Computed values

Within LDA, tungsten titanium oxide (WTiO4) (I-4m2) is found to have a lowest zone-center optical phonon frequency (negative if imaginary) of 187.8 cm^-1.
A (001) film of MnP (about 9 Å thick, with As for the outermost P) was studied in LDA (VWN) (remark: doubtful: the cells may be in different spin or electronic states, so their differences needn't come from the stated change), where its net magnetization equals 0.50 μB per atom.
Within rVV10, the Ga_Sn defect in tin platinum selenide (SnPtSe4) (P-3m1) (on 1 of 4 sublattice sites) is found to have a cell parameter a of 3.872 Å, a c-axis lattice parameter of 10.87 Å, a doped-site bond distance d_avg, averaged over the 6 nearest neighbours of 2.678 Å and a volume change per atom of -2.786 %.
The (100) surface of Ge1 O4 Sn1 (Cmmm) (9.7 Å thick film) was studied in PBEsol, where its electron affinity χ equals 7.12 eV.
Within r2SCAN+D3(BJ)-ATM, the neutral V_Y defect in yttrium nitride (YN) (P63/mmc) (periodic cell with 48 atoms) (remark: doubtful: the moment doesn't fit the electron count, so bands are partly filled on this k-mesh) is found to have a total spin moment per cell of 2.717 μ_B and a highest spin moment of any atom of 0.247 μ_B.
Within r2SCAN, the (110) surface of K (Im-3m) (7.5 Å thick film) is found to have a near-Fermi-level density of states (DOS, window half-width ≈ 0.2 eV) of 0.839 states/eV per atom.
Within HSE06@PBE, the neutral Al_In defect (site 2 of 3) in indium aluminum oxide (In3AlO6) (R3) (periodic cell with 40 atoms) is found to have a calculated largest energy gap near the Fermi level of 3.046 eV and a calculated occupied-unoccupied gap of 3.046 eV.
Within LDA, a film, in (110) orientation, of NaYAgIn intermetallic (thickness of about 8 Å, with substitution of the outermost In by Cd) is found to have a near-Fermi-level density of states (DOS, window half-width ≈ 0.2 eV) of 0.804 states/eV per atom.
Within rSCAN, the Zn_Al defect (site 2 of 3) in D023 ZrAl3 (I4/mmm) (16.7% Zn-doped) is found to have a near-Fermi-level density of states (DOS, window half-width ≈ 0.4 eV) of 0.284 states/eV per atom.
Within PBEsol, the (010) surface of Ge1 N2 Sn1 (Ima2) (7.7 Å thick film) is found to have an ionization potential of 4.74 eV.
Within PBEsol, ScMnNi2P2 (Pmc21) is found to have a cell parameter a of 3.582 Å, a b lattice parameter of 6.851 Å, a c-axis lattice parameter of 6.079 Å, a ρ_calc of 6.216 g cm⁻³, a mean NN distance of 2.324 Å and a shortest interatomic distance of 2.192 Å.
The (110) surface of RhNiAl2 intermetallic (P4/mmm) (8.4 Å thick film) was studied in PBE, where its E_surf equals 1.60 J/m^2.
C1 N2 Ti3 (P-3m1) was studied in PBE, where its mean atomic volume equals 9.8 A^3/atom.
The (110) surface of Co2Cu2Al intermetallic (Imm2) (4.1 Å thick film) was studied in LDA (remark: doubtful: it includes the strain energy of another functional's geometry), where its E_surf equals 2.25 J/m^2.
The (001) surface of Mo (11.1 Å thick film) was studied in spline MEAM (force field), where its E_surf equals 2.88 J/m^2. Experimentally, Mo (Im-3m) has a mean surface energy of 1.96 J/m² (solid at melting point).
Within LDA, the neutral Zr_Hf defect in hafnium zirconium tin sulfide (Hf2Zr2SnS10) (P-3m1) (45 atoms per supercell, pure elements as reference) (remark: doubtful: it includes the strain energy of another functional's geometry) is found to have an E_f of -0.01 eV.